Computed values

Calculations on La2Ni2Au (Cmmm) (-0.8% biaxial strain in the (001) plane) with GAM yield a cell volume per atom of 22.8 Å³ per atom. With LDA, we obtain for tetragonal ordered Ti3Al0.5In0.5N (P4/mmm) (on the lattice of Ti6TlInN2) a calculated Eg of 0.00 eV. Calculations on C7H8Te (P21) with r2SCAN+D3(BJ) yield a calculated Eg (direct) of 2.867 eV. Calculations on tetragonal Pd5ZnSb (P4/mmm) with PET-OMAD-S (machine-learned potential) yield a cell volume per atom of 16.1 Å³ per atom.